Computed values

When a Si vacancy near the interface of SiO2 on Si(001) (model 3) (8.8 Å into the Si from interface 2, at a site bonded to 4 Si) is calculated with HISS (remark: one site in one model; the same calculation in HSE06 missed its lab check), the effective Hubbard correlation energy U of the defect at charge +1 is 0.40 eV.
When a Ga atom (bonded to 4 O; 3.62 Å from the defect) at an O vacancy (charge +2; the missing O was bonded to 1 In and 2 Ga; nearest metals In at 2.2 Å, Ga at 2.7 Å, Ga at 2.8 Å, In at 3.3 Å and Ga at 3.5 Å) in In-Ga-Zn oxide (amorphous, 1:4:1 metal atomic ratio) is calculated with DFT-r2SCAN (remark: not checked against measurements; a learned potential made the glass; without the cell's charged background, about 0.2 eV higher per unit of positive charge; with the core hole its sign may differ), the initial-state contribution to the Ga 1s binding energy shift from the average over Ga atoms in the defect-free film is 0.31 eV and the initial-state chemical shift of the Ga 1s XPS binding energy from the same atom's defect-free value is 0.15 eV.
When a hydrogen–beryllium defect pair (H_i–Be_Ga) in GaN (0 charge state, C_3v configuration) is calculated with RPBE at r²SCAN's lattice, the length of the defect's H-N bond is 1.016 Å, the H···A distance (A = nearest acceptor faced by the defect H, here N) is 2.457 Å and the mean separation of the defect's beryllium atom from 3 neighbouring nitrogen atoms is 1.694 Å.
When Er:Hf0.5Zr0.5O2 in the antipolar Pbca phase, 18.8 cation% Er, with compensating V_O on 4.69% of O sites (zero external stress, random alloy modelled by one Hf13Zr13Er6O61 SQS) is calculated with DFT-PBEsol (remark: not checked against measurements; the polar phase is strongly distorted; a more distorted form of the stress-free polar phase is lower; the antipolar phase is strongly distorted; a more distorted form of the stress-free antipolar phase is lower), the E − E_Pca2_1 is -18.0 meV per formula unit.